Q: What does r2SCAN give for barium monoferrite (BaFe2S4) (#87)?
A: The average volume per atom is 22.9 A^3/atom.

Q: What does HSE06@PBE give for GaAlAs2 (Cm)?
A: The computed energy gap is 1.65 eV.

Q: What does WC give for Al2Cu (#164) (+1% biaxial strain in the (0001) plane)?
A: The density of states N(E) averaged over approximately E_F ± 0.2 eV is 0.234 states/eV per atom, the average band velocity magnitude at E_F is 10.22 10⁵ m/s and the mean in-plane normal stress in the tension-positive convention is 1.765 GPa.

Task: estimate the PBEsol result for BaPbZrSnO6 (#216).
Answer: average volume per atom 14.1 A^3/atom